Computed values

Formula; System; Method; Remark; Result
decomposition of Mo(PF3)2* to Mo(PF3)* + PF3* on the Si-terminated (10-11) facet of hexagonal-phase MoSi2; -; r2SCAN+rVV10//rev-vdW-DF2; "the same calculation in rev-vdW-DF2 missed its lab check; only an estimate, as no saddle converged"; reaction barrier measured from the adsorbed reactant 1.55 eV
surface reaction CO(ads) → C(ads) + O(ads) on Ru(0001) with 11.8 preadsorbed O atoms per nm²; supercell area of 1.02 nm²; RPBE//rev-vdW-DF2; -; "reaction barrier measured from the adsorbed reactant 4.27 eV; E_TS − E(separately adsorbed products) 1.80 eV; transition-state energy referenced to the vapor-phase reactant 3.06 eV; transition-state destabilisation relative to the clean surface, both energies referenced to the gas (positive = less stable) 2.29 eV"
dissociation step *MoO2(CH3)F → *MoO2F + *CH3 on the (110) facet of Mo; -; rev-vdW-DF2; this method missed its lab check; reaction barrier measured from the adsorbed reactant 0.25 eV
the reaction Ir(acac)(CO)2* → Ir(CH3C(O)CC(CH3)O)(CO)2* + H* on Ir(111) precovered with 2.5 acac per nm²; 1.61 nm² cell, acac: acetylacetonate; rev-vdW-DF2; this method missed its lab check on clean surfaces' barriers; "reaction barrier measured from the adsorbed reactant 0.83 eV; transition-state energy referenced to the vapor-phase reactant -0.65 eV; transition-state destabilisation relative to the clean surface, both energies referenced to the gas (positive = less stable) 1.32 eV"
surface reaction CH3CH2CH2CH2_ads → CH3CH2CH2CH_ads + H_ads on single-crystal Rh(211); -; r2SCAN+rVV10//rev-vdW-DF2; "the same calculation in rev-vdW-DF2 missed its lab check; the slab's lower magnetic state isn't used"; reaction barrier measured from the adsorbed reactant 0.33 eV
SiF2N(CH3)2* decomposition to SiFN(CH3)2* + F* on the Si termination of C49-TiSi2(021) in the a < c < b cell setting; -; RPBE//rev-vdW-DF2; -; reaction barrier measured from the adsorbed reactant 0.38 eV
cyclo[CCCHCHCH]* → CHCHCHCC* on Si-terminated PtSi(011) (b < a < c); -; r2SCAN+rVV10//rev-vdW-DF2; the same calculation in rev-vdW-DF2 missed its lab check; reaction barrier measured from the adsorbed reactant 2.58 eV
CoH(PF3)(ads) → Co(PF3)(ads) + H(ads) on CoSi(100) with mixed Co/Si termination; -; optB88-vdW//rev-vdW-DF2; the same calculation in rev-vdW-DF2 missed its lab check; reaction barrier measured from the adsorbed reactant 0.48 eV